DFT-r2SCAN predicts that an O atom (bonded to 1 Ga and 2 Zn; 3.07 Å from the defect) at interstitial H (charge +1; as a hydroxyl; nearest metals Ga at 2.3 Å, Zn at 2.4 Å, Zn at 2.4 Å, Ga at 2.7 Å and Zn at 2.7 Å) in amorphous InGaZnO_x (In/Ga/Zn molar ratio 1/3/2) (remark: such values missed their lab check; a learned potential made the glass; the sign means little, as η is near 1) has an oxygen-17 quadrupolar coupling C_Q of 3.08 MHz and an asymmetry parameter of the nuclear quadrupole interaction of 0.97. HSE06 on r2SCAN geometries predicts that an O atom (bonded to 3 In and 1 Ga at 1.89 to 2.36 Å) in amorphous In-Ga-Zn oxide (In:Ga:Zn = 3:2:1) (defect-free, quenched sample 5) (remark: such values missed their lab check; a learned potential made the glass) has an oxygen-17 quadrupolar coupling C_Q of 3.34 MHz. LAK on r2SCAN geometries gives an O atom (bonded to 2 Ga and 2 Zn; 2.87 Å from the defect) at interstitial H (charge +1; as a hydroxyl; nearest metals Ga at 2.4 Å, Ga at 2.5 Å, Ga at 2.9 Å, Ga at 3.0 Å and Ga at 3.0 Å) in amorphous GaZnO_x (Ga/Zn = 5/1) (remark: such values missed their lab check; a learned potential made the glass; the sign means little, as η is near 1) an oxygen-17 quadrupolar coupling C_Q of 2.04 MHz. LAK on r2SCAN geometries gives an O atom (bonded to 3 Ga; 3.03 Å from the defect) at an O vacancy with one H 2.3 Å away (charge -1; as H on metal; the missing O was bonded to 1 In and 3 Ga; the metals nearest to the vacant site are Ga at 1.6 Å, Ga at 1.7 Å, Ga at 2.3 Å, In at 2.7 Å and Ga at 3.3 Å) in amorphous InGaO_x (In/Ga = 1/2) (remark: such values missed their lab check; a learned potential made the glass; metals trap two of the electrons, and in HSE06 such forms are almost never as stable as charge +1) an oxygen-17 quadrupolar coupling C_Q of 4.87 MHz. LAK on r2SCAN geometries predicts that an O atom (bonded to 3 Ga and 1 Zn; to 2 Ga and 1 Zn without the defect; 2.94 Å from the defect) at an O vacancy with one H 2.5 Å away (charge -1; as H on metal; the missing O was bonded to 2 Ga and 1 Zn; the metals nearest to the vacant site are Ga at 1.4 Å, Zn at 1.6 Å, Ga at 2.9 Å, Ga at 3.4 Å and Zn at 3.4 Å) in amorphous InGaZnO_x (In/Ga/Zn molar ratio 2/3/1) (remark: such values missed their lab check; a learned potential made the glass; metals trap two of the electrons, and in HSE06 such forms are almost never as stable as charge +1) has an oxygen-17 quadrupolar coupling C_Q of 1.97 MHz. LAK on r2SCAN geometries predicts that an O atom (bonded to 2 In and 2 Zn; to 1 In and 2 Zn without the defect; 3.49 Å from the defect) at an O vacancy with one H 3.0 Å away (charge -1; as H on metal; the missing O was bonded to 1 Ga and 2 Zn; the metals nearest to the vacant site are Ga at 1.6 Å, Zn at 1.7 Å, Zn at 2.0 Å, Zn at 3.0 Å and Zn at 3.2 Å) in amorphous InGaZnO_x (In/Ga/Zn molar ratio 5/1/3) (remark: such values missed their lab check; a learned potential made the glass; it may ionize in a larger cell; metals trap two of the electrons, and in HSE06 such forms are almost never as stable as charge +1) has an oxygen-17 quadrupolar coupling C_Q of -2.60 MHz. LAK on r2SCAN geometries predicts that an O atom (bonded to 1 Ga and 2 Zn; to 2 Ga and 1 Zn without the defect; 3.38 Å from the defect) at interstitial H (charge -1; as H on metal; nearest metals Ga at 1.6 Å, In at 2.2 Å, Zn at 2.6 Å, Zn at 2.7 Å and Ga at 3.6 Å) in amorphous InGaZnO_x (In/Ga/Zn molar ratio 1/1/2) (remark: such values missed their lab check; a learned potential made the glass; usually not the lowest form at this charge; includes a lasting rearrangement of the glass) has an oxygen-17 quadrupolar coupling C_Q of 4.57 MHz. LAK on r2SCAN geometries predicts that an O atom (bonded to 3 In and 1 Zn; 2.78 Å from the defect) at an O vacancy holding one H (charge +1; as H on metal; the missing O was bonded to 2 Ga and 1 Zn; nearest metals Ga at 1.7 Å, Zn at 2.1 Å, Ga at 2.8 Å, Zn at 2.9 Å and In at 3.4 Å) in amorphous InGaZnO_x (In/Ga/Zn molar ratio 2/1/2) (remark: such values missed their lab check; a learned potential made the glass; includes a lasting rearrangement of the glass; the sign means little, as η is near 1) has an oxygen-17 quadrupolar coupling C_Q of -1.78 MHz. DFT-r2SCAN predicts that an O atom (bonded to 1 In and 4 Zn; to 4 Zn without the defect; 2.82 Å from the defect) at an O vacancy (charge 0; the missing O was bonded to 2 In and 2 Zn; nearest metals Zn at 2.1 Å, Zn at 2.2 Å, In at 2.3 Å, In at 2.6 Å and Zn at 3.3 Å) in amorphous InZnO_x (In/Zn = 1/2) (remark: such values missed their lab check; a learned potential made the glass; the sign means little, as η is near 1) has an oxygen-17 quadrupolar coupling C_Q of 2.33 MHz and an asymmetry parameter of the nuclear quadrupole interaction of 0.90. HSE06 on r2SCAN geometries gives an O atom (bonded to 4 Zn; 3.67 Å from the defect) at an O vacancy (charge +2; the missing O was bonded to 1 Ga and 2 Zn; nearest metals Zn at 2.1 Å, Zn at 2.3 Å, Ga at 2.9 Å, Zn at 3.1 Å and Zn at 3.2 Å) in amorphous InGaZnO_x (In/Ga/Zn molar ratio 1/1/4) (remark: such values missed their lab check; a learned potential made the glass) an oxygen-17 quadrupolar coupling C_Q of -2.40 MHz. HSE06 on r2SCAN geometries gives an O atom (bonded to 3 In and 1 Zn; 3.12 Å from the defect) at interstitial H (charge +1; as a hydroxyl; nearest metals Zn at 2.2 Å, In at 2.6 Å, In at 2.7 Å, In at 2.7 Å and In at 2.9 Å) in amorphous InZnO_x (In/Zn = 1/1) (remark: such values missed their lab check; a learned potential made the glass) an oxygen-17 quadrupolar coupling C_Q of -1.95 MHz. HSE06 on r2SCAN geometries predicts that an O atom (bonded to 1 In and 3 Zn; 2.88 Å from the defect) at an O vacancy (charge +2; the missing O was bonded to 1 Ga and 3 Zn; nearest metals Ga at 2.0 Å, Zn at 2.1 Å, Zn at 2.7 Å, Zn at 2.8 Å and Ga at 3.4 Å) in amorphous In-Ga-Zn oxide (In:Ga:Zn = 1:3:6) (remark: such values missed their lab check; a learned potential made the glass) has an oxygen-17 quadrupolar coupling C_Q of -1.19 MHz.